Computed values

r²SCAN run on amorphous gallium-zinc oxide (1:2 Ga:Zn), Zn atom (neighbours O at 1.92, 1.97, 1.99 and 2.14 Å; nearest metal Ga at 3.00 Å; 4.4 Å from the defect) at an O vacancy (charge +1; the missing O was bonded to 4 Zn; nearest metals Zn at 1.7 Å, Zn at 1.7 Å, Zn at 2.2 Å, Zn at 3.2 Å and Zn at 3.3 Å) (remark: a learned potential made the glass; the structure isn't a minimum in HSE06; this form is never the stable one in HSE06) finished: s-orbital spin population in the atom's PAW sphere = 0.002 electrons, α minus β p-electron population in the atom's PAW sphere = 0.003 electrons, d-orbital spin population in the atom's PAW sphere = 0.003 electrons
rev-vdW-DF2//r2SCAN+rVV10 run on SiH₂I₂* on hexagonal La₂O₃(0001) hydroxylated to 10.0 OH per nm², molecularly adsorbed at 0.83 per nm² (remark: not checked against measurements; partly dissociated, with a bond stretched by over 18%; distant slab atoms move, so it may depend on the cell's size; one of several forms of this termination; the surface is metastable, as it has a lower form; at best metastable, as a reacted form is lower in r2SCAN+rVV10; a bond of the surface opens) finished: energy of adsorption, negative when adsorption is favorable = -1.20 eV
B3LYP-D4/C-PCM with no outer waters run on aqueous [CrCl3(H2O)3], octahedral, quartet finished: shortest bond distance d(Cr–Cl) = 2.308 Å, longest Cr–Cl bond = 2.334 Å, shortest Cr–OH2 bond length = 2.045 Å, longest Cr–OH2 bond length = 2.090 Å
a mean-field microkinetic model on rev-vdW-DF2 (worse than guessing on published processes) run on cobalt thermal ALD on Co(0001), precursor Co₂(CO)₈, second reactant NH₃, third reactant H₂, doses: 10 Pa for 2 s then 100 Pa for 10 s then 100 Pa for 10 s, with 5 s purges (remark: this model missed its lab check; may miss an oxide, with no Hubbard U; the model has no sink for the precursor's carbon, so any that stays limits growth; unlimited, CVD-like growth from an endless supply of gas) finished: net growth per cycle (GPC) of Co at 300 °C = 170000 atoms/nm², net growth per cycle (GPC) of Co at 400 °C = 160000 atoms/nm²
r²SCAN run on amorphous In-Ga-Zn oxide (In:Ga:Zn = 1:1:2), Zn atom (bonded to 4 O; 3.87 Å from the defect) at an O vacancy holding one H (charge -1; as H on metal; the missing O was bonded to 1 In, 1 Ga and 2 Zn; nearest metals Zn at 2.0 Å, Ga at 2.0 Å, In at 2.1 Å, Zn at 2.3 Å and Zn at 3.4 Å) (remark: not checked against measurements; a learned potential made the glass; it may ionize in a larger cell; metals trap two of the electrons, and in HSE06 such forms are almost never as stable as charge +1; without the cell's charged background, about 0.2 eV higher per unit of positive charge; with the core hole its sign may differ) finished: initial-state Zn 1s binding energy relative to the average for zinc in the defect-free film = 0.24 eV, initial-state zinc 1s core-electron binding energy minus that of the same atom without the defect = 0.07 eV
B2GP-PLYP-D3(BJ)//ωB97X-D3(BJ) run on gas-phase dissociation GaMe2(iPr) → GaMe(iPr) + CH3 (remark: not checked against measurements) finished: bond dissociation energy (BDE) at 0 K = 3.15 eV
optB88-vdW//rev-vdW-DF2 run on CH₃C(CH₃)NH adsorbed on (101̄1)-oriented ε-TaN terminated by nitrogen atoms (remark: the same calculation in rev-vdW-DF2 missed its lab check) finished: Ead (negative = bound) = -3.00 eV, formation energy referenced to gas-phase CH₄, NH₃ and H₂ = 0.08 eV
r²SCAN run on Tl-doped SiGe (F-43m, 7.3×10²⁰ cm⁻³, 3.12% of Si sites substituted), ordered alloy, neutral dopants in a periodic supercell, undoped r2SCAN lattice parameters (remark: the same calculation in HSE06 missed its lab check) finished: relative SOC shift of the hole optical mass in the pristine crystal under equivalent rigid-band hole doping = 8 %
transition-state theory on rev-vdW-DF2//r2SCAN+rVV10 run on clean Ru(0001), reaction HfCl4 → HfCl3* + Cl* at a full inhibitor layer of N,N-dimethylaniline (bound by PhNMe2 → C8H10N* + ½ H2; 1.9 per nm²), less one molecule per cell,, surface cell area 1.57 nm², p = 10 Pa (remark: not checked against measurements; from a constrained structure, not a true saddle; the product can fall back, so it assumes a further step that takes 1 s; with estimated vibrations) finished: log₁₀ of the net reaction rate per surface site (s⁻¹) at 150 °C, side reactions ignored = -0.6, log₁₀ of the net reaction rate per surface site (s⁻¹) at 250 °C, side reactions ignored = -0.4, log₁₀ of the net reaction rate per surface site (s⁻¹) at 350 °C, side reactions ignored = -0.2
r2SCAN-D4//ωB97X-D3(BJ) run on dissociative attachment of a free electron to YOF (gas phase, products YF⁻ and O) (remark: not checked against measurements) finished: 0 K thermochemical limit for the reaction = 6.00 eV
r2SCAN+rVV10 run on one Ir atom on free-standing monolayer h-BN with a six-atom hole (one ring), adsorption site, 66-atom periodic sheet finished: HOMO energy relative to the vacuum level on the atom's side = -4.92 eV, lowest unoccupied molecular orbital (LUMO) energy with respect to the vacuum on the atom's side of the sheet = -3.48 eV
vdW-DF2 run on HfCp2Cl2 adsorbed on bare W(110), coverage 0.88 per nm², intact (remark: at best metastable, as a reacted form is lower in r2SCAN+rVV10) finished: minimum Cl-W distance between adsorbate Cl and surface W = 2.66 Å
GGA-PBEsol run on ZrO₂ (polar orthorhombic, Pca2_1) with Sc on 6.25% of cation sites and O-site vacancies of which 1.56% of O sites are compensating and 3.12% uncompensated, zero pressure, one Zr₃₀Sc₂O₆₁ SQS (remark: not checked against measurements) finished: calculated bandgap energy (counting any defect levels) = 1.09 eV
r2SCAN on r2SCAN+rVV10 geometries run on (1̄11)-oriented monoclinic ZrO₂ after surface hydroxylation (4.5 × 10¹⁴ OH/cm² in bridging sites), C atom (in C6H17N2OZr; bonded to 2 H, N and C; one of 2 alike) of the adsorbed product of the step O-Zr(NEtMe)3* + H2O → O-Zr(NEtMe)2(OH)* + HNEtMe (earlier: Zr(NEtMe)4 binds at O-H and loses NEtMe as HNEtMe), θ = 0.75 nm⁻² (remark: the product may have lower forms) finished: Bader atomic charge q(C) in the electronic ground state = 0.42 e, Bader charge of C with the core hole (hole charge included) = -0.71 e, increase in the adsorbate's Bader electron population with the core hole (an overestimate of the charge transfer) = 0.16, max–min spread in initial-state C 1s chemical shifts among like atoms = 0.25 eV
ωB97X-D3(BJ) run on gaseous Mo(CO)3(PH3)⁻, doublet, anion of: tricarbonyl(phosphine)molybdenum finished: shortest central atom–ligand distance d(Mo–C) = 1.906 Å, longest Mo(center)–C(ligand) distance = 1.990 Å, Mo–P distance = 2.410 Å, minimum bond angle θ(C–Mo–C) = 84 deg, largest C–Mo–C bond angle = 92 deg, smallest angle between Mo–C and Mo–P bonds at the same Mo atom = 91 deg
r2SCAN + a Boltzmann size-effect model run on D022 TaPd₃ in No. 139, (100)-oriented single crystal, current direction [010], completely diffuse boundary scattering at the surfaces (remark: not checked against measurements; its bulk resistivity comes from a calculation that missed its lab check) finished: resistivity of a 5 nm wide square wire at 295 K = 27.8 micro-ohm cm, resistivity of a 10 nm wide square wire at 295 K = 19.1 micro-ohm cm, resistivity of a 20 nm wide square wire at 295 K = 14.2 micro-ohm cm
RPBE//rev-vdW-DF2 run on HCHO(a) → CH₂(a) + O(a) on the Si-terminated (111) face of CoSi₂ (remark: not checked against measurements) finished: reaction energy E_rxn, non-interacting separate adsorbates = -0.48 eV
HSE06 ΔSCF on r2SCAN geometries run on amorphous 10:1:1 indium-gallium-zinc oxide, In atom (with a share of the trapped electrons; neighbours O at 2.12, 2.18, 2.31 and 2.33 Å; nearest metal In at 3.03 Å; 3.92 Å from the defect) at interstitial H (charge -1; as a hydroxyl; nearest metals In at 2.6 Å, In at 2.6 Å, In at 2.8 Å, In at 2.9 Å and In at 3.0 Å) (remark: not checked against measurements; a learned potential made the glass; it may ionize in a larger cell; metals trap two of the electrons, and in HSE06 such forms are almost never as stable as charge +1; includes a lasting rearrangement of the glass; without the cell's charged background, about 0.2 eV higher per unit of positive charge) finished: EB(In 3d) − ⟨EB(In 3d, defect-free film)⟩ = -0.33 eV
HSE run on wurtzite AlN in No. 186, Pt-on-Al substitution, ground-state configuration in each charge state (remark: not checked against measurements) finished: transition level ε(0/+1) measured from the VBM = 1.64 eV, rate of change with pressure of ET − EV for the (+1/0) level = 14 meV/GPa, pressure coefficient of the (+1/0) transition level relative to the conduction band, as depth below the CBM = 30 meV/GPa
r2SCAN+rVV10 run on freestanding (100)-oriented monoclinic Hf₀.₅Zr₀.₅O₂ (P21/c) thin film with a thickness of 6 cation layers, hafnium and zirconium occupying alternate planes, 1 NH₃ added to each face of the 27 Å² cell (remark: not checked against measurements; sensitive to the arrangement of H; the k-mesh can miss a band edge) finished: ionisation energy (mean of both faces) = 5.50 eV, electron affinity E_vac − EC (avg. of both sides) = 1.51 eV, calculated bandgap energy (counting any surface states) = 4.00 eV
DD-r2SCAN + one-dimensional multiphonon theory with HSE06 coupling run on monoclinic HfO2 in P21/c, Re on Hf's site, net spin 2 μB at charge +1 and 3 μB at charge 0 (remark: a lower electronic state was found; the host also self-traps holes; from an extrapolated curve; depends on where the coupling is taken; such values missed their lab check badly, and real capture can be far faster) finished: direct multiphonon hole capture cross-section at 300 K, charge state 0 = 3.7e-23 cm²
rev-vdW-DF2 run on CH₃CHC adsorbed on the (110) facet of tetragonal-phase MoSi₂ terminated by molybdenum and silicon finished: nearest surface Si distance from adsorbate C = 1.88 Å, nearest surface Mo distance from adsorbate C = 2.29 Å, maximum C-C bond length within the adsorbate = 1.51 Å, d_max(C-H) within the adsorbate = 1.11 Å
r2SCAN + Boltzmann transport with a constant mean free path run on HfNi2Si2 in I4/mmm, r2SCAN structure (remark: this method missed its lab check) finished: 1/(e·abs(mean RH)) at 295 K = 8.36 ×10²² cm⁻³, Hall mobility per nm of mean free path at 295 K = 0.767 cm²/(V s)
r2SCAN+rVV10 run on 6-atom molybdenum cluster on an unsupported MoS₂ monolayer with one out of 16 upper-layer S atoms missing, not reacted with the substrate (remark: this method missed its lab check; the program warned about an electronic state; the flat form isn't level) finished: energy of the heaped or upright form less the flat-lying form = -0.84 eV